Simulation summary

formula; case; theory; remark; initial-state O 1s binding energy relative to the average for oxygen in the defect-free film [eV]; initial-state chemical shift of the O 1s XPS binding energy from the same atom's defect-free value [eV]
amorphous In-Ga oxide (In:Ga = 1:2); "O atom (bonded to 1 In and 2 Ga; 3.05 Å from the defect) at an O vacancy holding two H (charge 0; as two H on metals; the missing O was bonded to 2 Ga; nearest metals Ga at 1.7 Å, Ga at 1.9 Å, Ga at 2.6 Å, In at 3.4 Å and In at 3.5 Å)"; DFT-r2SCAN; "not checked against measurements; a learned potential made the glass; includes a lasting rearrangement of the glass; with the core hole its sign may differ"; -0.20; 0.01